DFT results

## BiMg₂K₂Sb₂ in P4/nmm
DFT-r2SCAN results
intermediate principal plasma energy normalized to the largest: 1

## Mo₂NaS₄ in C2/m
DFT-r2SCAN results
intermediate principal plasma energy normalized to the largest: 0.22
mean imaginary relative permittivity ε″ due to interband transitions in the 800–2500 nm range: 3.9
⟨σ_abs⟩/V over the 700–1350 nm band for a small sphere in H₂O: 3.3 μm² per μm³
⟨σ_abs⟩/V over the 400–700 nm band for a small sphere in H₂O: 5.2 μm² per μm³

## Ta₂Sn₅InS₄ in P-6m2
r2SCAN+rVV10 results
intermediate principal plasma energy normalized to the largest: 1

## Bi₂Cs₂O₅ in P4/mmm
DFT-r2SCAN results
intermediate principal plasma energy normalized to the largest: 1
mean imaginary relative permittivity ε″ due to interband transitions in the 800–2500 nm range: 0.3
⟨σ_abs⟩/V over the 700–1350 nm band for a small sphere in H₂O: 24.0 μm² per μm³
⟨σ_abs⟩/V over the 400–700 nm band for a small sphere in H₂O: 17.2 μm² per μm³

## Li₃Au₃GeBi₂ in Imm2
DFT-r2SCAN results
intermediate principal plasma energy normalized to the largest: 0.87

## AcTeSe in Immm
r2SCAN+rVV10 results
intermediate principal plasma energy normalized to the largest: 0.23

## GeNbS₄ in Amm2
DFT-r2SCAN results
remark: only rough, in a semimetal
intermediate principal plasma energy normalized to the largest: 0.46

## Bi₂NaK in P4/mmm
r2SCAN+rVV10 results
intermediate principal plasma energy normalized to the largest: 1

## HgNa₃ in Fm-3m
DFT-r2SCAN results
intermediate principal plasma energy normalized to the largest: 1

## cubic perovskite NbBaO₃ in Pm-3m
DFT-r2SCAN results
intermediate principal plasma energy normalized to the largest: 1
a* − b*: 35

## LuHCl in P4/nmm
r2SCAN+rVV10 results
intermediate principal plasma energy normalized to the largest: 1